Simulation summary

orthorhombic Rb4ICl7 in Amm2, No. 38 by PBEsol => formation energy -1.34 eV/atom
monoclinic Ga2FeY8 in C2/m, No. 12 by HSE06 (remark: doubtful: it includes the strain energy of another functional's geometry) => formation energy -0.15 eV/atom
rhombohedral Zn3SrHg4O8 in R-3m, No. 166 by MACE-MPA-0+D3(BJ) (machine-learned potential) => formation energy -1.13 eV/atom
tetragonal TiNb2Ge2 in P4/mbm, No. 127 by PBEsol => formation energy -0.63 eV/atom
triclinic Ga2CuAgTeSe3 in P1, No. 1 by PBEsol => formation energy -0.37 eV/atom
tetragonal AlInAuCuTe4 in I-4, No. 82 by r²SCAN => formation energy -0.35 eV/atom
orthorhombic Bi2MgBa2 in Ibam, No. 72 by HSE06 => formation energy -0.99 eV/atom
Ca3WN3 in P63/m by HSE06 (remark: doubtful: it includes the strain energy of another functional's geometry) => formation energy -0.83 eV/atom
monoclinic NiBe3Mg3O8 in C2/m, No. 12 by HSE06 => formation energy -2.10 eV/atom
tetragonal RuYSi in P4/nmm, No. 129 by PET-OMAD-S (machine-learned potential) => formation energy -0.86 eV/atom
hexagonal NbTe2 in P-6m2, No. 187, 2D sheet, 1 layer by LDA (remark: doubtful: it includes the strain energy of another functional's geometry) => formation energy -0.36 eV/atom
tetragonal GaNi7As2 in I4/mmm, No. 139 by PBEsol => formation energy -0.28 eV/atom
tetragonal InIr4Y5 in P4/mmm, No. 123 by N12 (remark: doubtful: it includes the strain energy of another functional's geometry) => formation energy -0.69 eV/atom
tetragonal GaZr4Si in P4/mcc, No. 124 by HSE06 (remark: doubtful: it includes the strain energy of another functional's geometry) => formation energy -0.70 eV/atom
orthorhombic Ga4InTe7 in Pmn2_1, No. 31 by vdW-DF3-opt2 (remark: doubtful: it includes the strain energy of another functional's geometry) => formation energy -0.20 eV/atom
orthorhombic Co3WTi2Ge3 in Amm2, No. 38 by LDA (remark: doubtful: it includes the strain energy of another functional's geometry) => formation energy -0.47 eV/atom